First-principles data

NbW$_6$Mo [Cmmm, No. 65] by r2SCAN meta-GGA -> lightness (L*) 80, colour parameter a* 1, CIELAB b* 3, CIELAB chroma C* 3
Zn$_3$GaO$_4$ [I$\bar{4}$2m, No. 121] by r2SCAN meta-GGA -> lightness (L*) 48, colour parameter a* 60, CIELAB b* 64, CIELAB chroma C* 88
Ni$_2$Ru$_2$Rh [C2/m, No. 12] by r2SCAN meta-GGA -> lightness (L*) 90, colour parameter a* 0.00, CIELAB b* 2, CIELAB chroma C* 2
InSbTe$_2$ [R3m, No. 160] by r²SCAN+rVV10 -> lightness (L*) 85, colour parameter a* 2, CIELAB b* -1, CIELAB chroma C* 2
CaPd$_2$Al$_3$ [Cmcm, No. 63] by r2SCAN meta-GGA -> lightness (L*) 76, colour parameter a* 1, CIELAB b* 4, CIELAB chroma C* 4
ScHfFe$_2$ [Fm$\bar{3}$m, No. 225] by r2SCAN meta-GGA -> lightness (L*) 79, colour parameter a* 2, CIELAB b* 11, CIELAB chroma C* 11
Sc2NbRh5 [Pbam] by r2SCAN meta-GGA -> lightness (L*) 79, colour parameter a* 0.00, CIELAB b* 4, CIELAB chroma C* 4
Ta$_6$RhAu [Pm$\bar{3}$, No. 200] by r2SCAN meta-GGA -> lightness (L*) 84, colour parameter a* 0.00, CIELAB b* -2, CIELAB chroma C* 2
MgHfSb [P4/nmm] by r2SCAN meta-GGA -> lightness (L*) 73, colour parameter a* 0.00, CIELAB b* -3, CIELAB chroma C* 3
Ba$_2$Sr$_2$Pt$_3$ [C2/m, No. 12] by r2SCAN meta-GGA -> lightness (L*) 65, colour parameter a* 1, CIELAB b* -7, CIELAB chroma C* 7
Ba2AgGa [P4/mmm] by r2SCAN meta-GGA -> lightness (L*) 72, colour parameter a* 9, CIELAB b* -9, CIELAB chroma C* 13
GdRhPt [Imma] by r2SCAN meta-GGA -> lightness (L*) 82, colour parameter a* 0.00, CIELAB b* 2, CIELAB chroma C* 2
Y$_4$InTe$_2$Se [P2/m, No. 10] by r²SCAN+rVV10 -> lightness (L*) 66, colour parameter a* -1, CIELAB b* 6, CIELAB chroma C* 6
Ti$_4$CuInN$_2$ [P$\bar{6}$m2, No. 187] by r2SCAN meta-GGA -> lightness (L*) 76, colour parameter a* -2, CIELAB b* 0.00, CIELAB chroma C* 2
MgZrZn$_{11}$ [C2/m, No. 12] by r2SCAN meta-GGA -> lightness (L*) 83, colour parameter a* -1, CIELAB b* -3, CIELAB chroma C* 3
TaNbAu [P2$_1$/m, No. 11] by r2SCAN meta-GGA -> lightness (L*) 80, colour parameter a* 1, CIELAB b* 3, CIELAB chroma C* 3
Sr$_2$Pt$_2$In$_3$Sn [Cm, No. 8] by r2SCAN meta-GGA -> lightness (L*) 76, colour parameter a* 2, CIELAB b* -3, CIELAB chroma C* 3
Ca$_2$IrInN [P4/mmm, No. 123] by r2SCAN meta-GGA -> lightness (L*) 81, colour parameter a* 3, CIELAB b* 4, CIELAB chroma C* 5
Y2CoRhAl4 [Amm2] by r2SCAN meta-GGA -> lightness (L*) 77, colour parameter a* 1, CIELAB b* -1, CIELAB chroma C* 1
Rh$_2$In [Pnma, No. 62] by r2SCAN meta-GGA -> lightness (L*) 84, colour parameter a* 1, CIELAB b* 4, CIELAB chroma C* 4
La$_2$AgAl$_3$ [Cm, No. 8] by r2SCAN meta-GGA -> lightness (L*) 80, colour parameter a* 0.00, CIELAB b* -1, CIELAB chroma C* 1
V$_4$AlC$_2$S [P$\bar{6}$m2, No. 187] by r2SCAN meta-GGA -> lightness (L*) 76, colour parameter a* -4, CIELAB b* -1, CIELAB chroma C* 4
Y$_2$Rh$_3$IrGe$_4$ [P$\bar{4}$m2, No. 115] by r2SCAN meta-GGA -> lightness (L*) 75, colour parameter a* 2, CIELAB b* 5, CIELAB chroma C* 5
Sr$_3$Ga$_2$Sn$_4$ [C2/m, No. 12] by r2SCAN meta-GGA -> lightness (L*) 77, colour parameter a* 1, CIELAB b* -5, CIELAB chroma C* 5
ScPd$_2$Zn$_{10}$ [Fmmm, No. 69] by r2SCAN meta-GGA -> lightness (L*) 80, colour parameter a* 4, CIELAB b* 0.00, CIELAB chroma C* 4
Mg2NiGe2 [C2/m] by r2SCAN meta-GGA -> lightness (L*) 75, colour parameter a* -1, CIELAB b* -4, CIELAB chroma C* 4
NbBi2 [C2/m] by r²SCAN+rVV10 -> lightness (L*) 79, colour parameter a* 0.00, CIELAB b* 0.00, CIELAB chroma C* 0.00
Ti$_4$MoAu$_3$ [P4/mmm, No. 123] by r2SCAN meta-GGA -> lightness (L*) 79, colour parameter a* -3, CIELAB b* 5, CIELAB chroma C* 6
Ag$_{12}$GaSn$_3$ [P4/mmm, No. 123] by r2SCAN meta-GGA -> lightness (L*) 88, colour parameter a* 9, CIELAB b* 11, CIELAB chroma C* 14
YZr$_5$Al$_3$ [P6$_3$/mcm, No. 193] by r2SCAN meta-GGA -> lightness (L*) 77, colour parameter a* 0.00, CIELAB b* -1, CIELAB chroma C* 1
ErCu4Au [F-43m, No. 216] by r2SCAN meta-GGA -> lightness (L*) 75, colour parameter a* -7, CIELAB b* -7, CIELAB chroma C* 10
TiNb$_2$Zn$_6$ [P6/mmm, No. 191] by r2SCAN meta-GGA -> lightness (L*) 78, colour parameter a* -3, CIELAB b* 7, CIELAB chroma C* 7